DFT results

Crystal & Symmetry & Case & Method & Remark & Result \\
\hline
barium zinc tantalate (Ba$_3$ZnTa$_2$O$_9$) & P$\bar{3}$m1, No. 164 & hole-type charge carriers & r2SCAN + SOC & - & Seebeck coefficient α for a doping density of 1e+18/cm³ at 300 K 770 μV K⁻¹; Seebeck coefficient α for a doping density of 1e+19/cm³ at 300 K 572 μV K⁻¹; Seebeck coefficient α for a doping density of 1e+20/cm³ at 300 K 378 μV K⁻¹; Seebeck coefficient α for a doping density of 1e+21/cm³ at 300 K 195 μV K⁻¹ \\
BaSr3Ge2 & Pmc21 & - & DFT (r2SCAN) & - & largest thickness-shear coupling k² 1.2 %; largest thin-film piezoelectric coefficient e$_{31}$,f 0.30 C/m²; maximum energy harvesting figure of merit 0.35 GPa \\
AgS$_8$Sc$_5$ & F$\bar{4}$3m, No. 216 & - & DFT (r2SCAN) & - & root-mean-square displacement of Ag along one axis at 298 K 0.124 Å; root-mean-square displacement of Sc along one axis at 298 K 0.099 Å; root-mean-square displacement of S along one axis at 298 K 0.098 Å \\
Cl$_2$Ge$_3$La$_3$ & C2/m, No. 12 & - & HSE06 + SOC & - & thermopower S (undoped, T = 300 K) -8 μV K⁻¹; thermopower S (undoped, T = 600 K) -16 μV K⁻¹; thermopower S (undoped, T = 900 K) -26 μV K⁻¹ \\
Bi$_2$O$_{10}$Se$_3$ & C2/c, No. 15 & - & DFT (r2SCAN) & - & specific heat capacity at 300 K 0.356 J/g·K \\
SrAgSF & P4/nmm & electrons & r2SCAN + SOC & - & Seebeck coefficient α for a doping density of 1e+18/cm³ at 300 K -373 μV K⁻¹; Seebeck coefficient α for a doping density of 1e+19/cm³ at 300 K -186 μV K⁻¹; Seebeck coefficient α for a doping density of 1e+20/cm³ at 300 K -57 μV K⁻¹ \\
Cu$_2$O$_4$Sc & C2/c, No. 15 & - & DFT (r2SCAN) & - & net magnetization 0.00 μB/atom \\
InGeAsS & P3m1 & - & r2SCAN and r2SCAN+rVV10 & signs depend on the cell's orientation & ionic contribution to the Pockels coefficient r$_{33}$ -2.02 pm/V; ionic contribution to the Pockels coefficient r$_{51}$ 0.02 pm/V; ionic contribution to the Pockels coefficient r$_{13}$ -0.39 pm/V; ionic contribution to the Pockels coefficient r$_{22}$ 0.33 pm/V \\